Crystal  System  Method  Remark  Core-level Cl 2p3/2 binding energy (from the vacuum level of the adsorbate-free surface, calibrated to one measured line) [eV]
hydroxylated (-111) surface of monoclinic HfO2 with 2.3 terminal and 2.3 bridging OH groups per nm²  Cl atom (bonded to Nb; Cl-Nb 2.33 Å) of intact adsorbed NbCl5, adsorbed at an areal density of 0.76/nm²  PBEsol ΔSCF on r2SCAN+rVV10 geometries  its lab check passed, but had no case like this; a bond of the surface opens  203.56